DFT results

GGA-PBEsol gives a (110)-oriented surface of ZnCN2 in I-42d, #122 (6.2 Å thick film) (remark: doubtful: the cells may differ in a second way, such as a distortion that only some of them made, so their differences needn't come from the stated change) an electron affinity of 2.7 eV.
HSEsol gives V substituting for Cu in 2H-ScCuO2 in P63/mmc (5.56% V) a calculated gap between filled and empty levels of 1.545 eV, a net spin moment of the cell of 2 μB and a largest spin moment on one atom of 1.492 μB.
HISS gives ordered In0.5Ga0.5Se in P4/mmm, #123 (remark: doubtful) an energy of mixing from InSe and GaSe in the Fm-3m structure of 5.491 meV/atom.
HSE predicts that the neutral Ti_i defect in ordered Hf0.25Ti0.75O2 in Cm, #8 (36-site supercell) has a calculated widest gap near the Fermi level of 3.146 eV and a calculated gap between filled and empty levels of 0.876 eV.
GGA-PBEsol predicts that Mg2Ge in P31m, #157 has a density of states within about 0.4 eV of the Fermi level of 0.240 states/eV per atom.
r²SCAN predicts that a (100)-oriented surface of LaOsGe3 in I4mm, #107 (17.7 Å thick film) has a surface energy of 1.2 J/m².
DD-RSH-CAM gives the neutral V_S defect (site 5 of 5) in ordered Cd0.25Zn0.75S0.625Se0.375 in P3m1, #156 (48-site supercell) a calculated widest gap near the Fermi level of 2.332 eV and a calculated gap between filled and empty levels of 2.332 eV.
HSE predicts that the O_N defect (site 1 of 5) in TaW3MoN5 in P3m1, #156 (on 1 of 20 sublattice sites) has a substitution energy of -0.1 eV.